DFT results

Calculations on Zn2PtCa2 (Immm) with PET-OMat-S (machine-learned potential) yield a bulk modulus B_0 of 54 GPa.

With r²SCAN, we obtain for AlIn3Sc2N6 (P3m1) (biaxially strained by +1.2% in the (0001) plane) an average volume per atom of 12 Å3/atom.

With r²SCAN, we obtain for tetragonal dimolybdenum boride (biaxially strained by -1.5% in the (100) plane) (remark: doubtful: the k-mesh, or the interpolation on it, may be too coarse) an electronic density of states near the Fermi level (within about 0.2 eV) of 0.651 states/eV per atom.

Calculations on NiTa7 (I4/mmm) with r²SCAN yield an average volume per atom of 17 Å3/atom.

With DFT-LDA, we obtain for GaCu2Fe (P4/mmm) a net magnetization of 0.3 μB/atom.

With GGA-PBEsol, we obtain for CoPt3 (P4/nmm) (on the lattice of CoMn3) an electronic density of states near the Fermi level (within about 0.2 eV) of 1.104 states/eV per atom, a near-E_F spin polarization of -7.38 %, a spin-orbit-induced magnetic anisotropy energy (positive for an easy axis) of -0.001 meV/atom, a MAE density (easy axis if positive) of -0.011 MJ/m³ and an orbital magnetic moment of the most magnetic element of 0.010 Bohr magnetons. When CoPt3 (phase not stated) is measured, the magnetic anisotropy constant is 0.38 MJ/m³ (uniaxial perpendicular Ku, polycrystalline MBE film grown on silica at 300 C).

With BEEF-vdW, we obtain for Ti3Ru4Sb (R-3m) (on the lattice of Sc3Ru4Sb) a calculated band-gap energy of 0.0 eV.

Calculations on SnMnPAs (I2_12_12_1) with HSE (remark: not the ground state; doubtful: it includes the strain energy of another functional's geometry) yield a formation energy per atom of 0.0 eV atom⁻¹.